Q: What does r²SCAN+rVV10 give for the radium magnesium molybdenum oxide Ra2MgMoO6 in #166?
A: The mass density is 7.72 g/cm^3, the energy above the convex hull of competing phases is 40 meV/atom and the cohesive energy Ec is 5.65 eV per atom.

Task: estimate the r²SCAN result for the titanium iron silicide Ti2Fe3Si in #194.
Answer: mass density 6.25 g/cm^3, energy above the convex hull of competing phases -46 meV/atom, cohesive energy Ec 5.16 eV per atom and N(EF) 0.36 per eV per atom

Task: estimate the r²SCAN result for Eu3Ga4Si2 in P-62m.
Answer: mass density 6.43 g/cm^3, energy above the convex hull of competing phases -3 meV/atom, cohesive energy Ec 3.68 eV per atom and N(EF) 0.61 per eV per atom

Q: What does r²SCAN+rVV10 give for Os3Si4As3 in #229?
A: The mass density is 9.74 g/cm^3, the energy above the convex hull of competing phases is 137 meV/atom and the cohesive energy Ec is 5.66 eV per atom.

Q: What does r²SCAN+rVV10 give for KAsTeO6 in #149?
A: The mass density is 4.34 g/cm^3, the energy above the convex hull of competing phases is -60 meV/atom and the cohesive energy Ec is 4.08 eV per atom.

Task: estimate the r²SCAN result for K5Ni2O6 in C2.
Answer: mass density 2.75 g/cm^3, energy above the convex hull of competing phases 79 meV/atom and cohesive energy Ec 3.61 eV per atom

Q: What does r²SCAN+U give for TiBO3 in #15?
A: The mass density is 3.73 g/cm^3.

Task: estimate the r²SCAN+D4 result for the zirconium telluride ZrTe5 in #63.
Answer: mass density 5.87 g/cm^3, energy above the convex hull of competing phases -25 meV/atom and N(EF) 0.02 per eV per atom
When ZrTe5 (Cmcm) is measured, the density is 6.102 g/cm³ (X-ray lattice constants).